| compound | symmetry | system | theory | avg. 1NN radial relaxation around the defect (+ outward, − inward) [Å] | maximum change in position of a host atom [Å] |
|---|---|---|---|---|---|
| AlSb | F-43m | neutral Sb vacancy, 32-atom cell | DFT (PBE) | -0.301 | 0.301 |